When a (110)-oriented slab of boron antimonide (t ≈ 8 Å, outermost Sb atoms replaced with P) is calculated with r2SCAN meta-GGA, the calculated Eg (direct) is 0.478 eV.
Experimentally, InGaO3 (β-Ga2O3 type, C2/m) has a band gap of 3.3 eV (approximate). We ran PBE0 on InGaO₃ [R32] and found that its calculated largest spacing between adjacent energy levels near the Fermi level is 4.046 eV and its calculated E_LUMO − E_HOMO is 4.046 eV.
When LiF (Fm-3m) is measured, the surface energy is 0.34 J/m² (experimental). When the (110) surface plane of lithium fluoride [Fm3̄m] (12.9 Å thick layer) is calculated with GGA-PBE, the surface energy σ is 0.7 J/m².
When SnCdTe2 [R-3m] is calculated with MACE-MPA-0 (machine-learned potential), the volume is 31 Å^3/atom.